{"compound": "Hf0.5Zr0.5O2:Gd (6.25 cat%) in the monoclinic P21/c phase with compensating V_O on 1.56% of sites", "system": "coherent with the (111) plane of the polar phase at +2% biaxial strain, in its own most stable orientation, one SQS supercell (Hf15Zr15Gd2O63)", "method": "HSE06 on r²SCAN+rVV10 geometries", "remark": "not checked against measurements; 4f levels left out", "highest occupied level relative to that of the polar Pca2_1 film, aligned at the anions [eV]": -0.12, "conduction-band offset relative to the polar Pca21 film (anion-aligned) [eV]": 0.21}
{"compound": "polar orthorhombic (Pca21) ZrO2 with Ge on 6.25% of the cation sites", "system": "clamped to the polar phase's (001) plane at +1% biaxial strain, in its own lowest orientation, one quasi-random Zr30Ge2O64 cell", "method": "HSE06 on r²SCAN+rVV10 geometries", "remark": "not checked against measurements", "highest occupied level relative to that of the polar Pca2_1 film, aligned at the anions [eV]": -0.01, "conduction-band offset relative to the polar Pca21 film (anion-aligned) [eV]": -0.01}
{"compound": "Mg-doped orthorhombic Pbcn HfO2 with 3.12% of cation sites doped and charge-compensating O vacancies on 1.56% of O sites", "system": "coherent with the (001) plane of the polar phase at 0% biaxial strain, in its own most stable orientation, one SQS supercell (Hf31MgO63)", "method": "HSE06 on r²SCAN+rVV10 geometries", "remark": "not checked against measurements", "highest occupied level relative to that of the polar Pca2_1 film, aligned at the anions [eV]": -0.29, "conduction-band offset relative to the polar Pca21 film (anion-aligned) [eV]": -0.07}
{"compound": "Hf0.5Zr0.5O2 (Pca2₁) doped with Ti at 6.25% of the cation sublattice", "system": "coherent with the (111) plane of the polar phase at -1% biaxial strain, in its own most stable orientation, one SQS supercell (Hf15Zr15Ti2O64)", "method": "HSE06 on r²SCAN+rVV10 geometries", "remark": "not checked against measurements", "highest occupied level relative to that of the polar Pca2_1 film, aligned at the anions [eV]": 0.00, "conduction-band offset relative to the polar Pca21 film (anion-aligned) [eV]": 0.00}